1. orthorhombic SrScAgS3 (strontium scandium silver sulfide) (Cmcm): DFT-r2SCAN volume per atom 21.5 Å³ per atom
2. rhombohedral HfNa2SO6 (R-3): HISS+SOC lowest q = 0 optical phonon frequency ν_opt (minus sign if imaginary) 50.27 1/cm
3. tetragonal Ta-Rh-Ni compound TaRhNi2 (I-4m2): DFT-HSE06 computed electronic band gap 0.00 eV
4. rhombohedral ordered Si0.5Ge0.5 (R-3m), (0001) in-plane biaxial strain of +1.5%, no out-of-plane cell relaxation: MACE-MPA-0 (machine-learned potential) strain energy 5.749 meV per atom, average in-plane stress (tensile positive) 2.731 GPa
5. ZnBe4Se2Te3 (I-4m2): DFT-r2SCAN orientationally averaged effective hole mass (harmonic average) 0.337 m₀
6. orthorhombic HfMoGe (hafnium molybdenum germanide) (Pnma), uniaxially strained by +1.5% along [010]: DFT-HSE06 computed electronic band gap 0.00 eV
7. monoclinic ordered Ba0.25Sr0.75AgSb (C2/m): BLYP volume per atom 32.1 Å³ per atom
8. orthorhombic Sr-Ca-Cu-Ga compound SrCaCuGa (Amm2): PET-OMat-S (machine-learned potential) heat of formation -0.25 eV atom⁻¹
9. tetragonal Ta-Pd-In compound TaPd6In (P4/mmm): DFT-PBEsol (remark: without LO-TO splitting) top zone-centre optical mode 216 1/cm
10. cubic Li-Ta-Pt-Hg compound LiTaPtHg (F-43m): mTASK orientationally averaged effective hole mass (harmonic average) 0.340 m₀
11. B1 aluminum nitride, biaxial ε_∥ = -3.6%, (001) plane: DFT-PBEsol static relative permittivity 20.6 [experiment: unstrained AlN (P63mc): static permittivity 8.9]
12. rhombohedral ordered In0.25Ga0.75P0.5As0.5 (R3m), +1.12% [0001]/[1-100] shear strain: GFN1-xTB (tight binding) (remark: without LO-TO splitting) top zone-centre optical mode 342 1/cm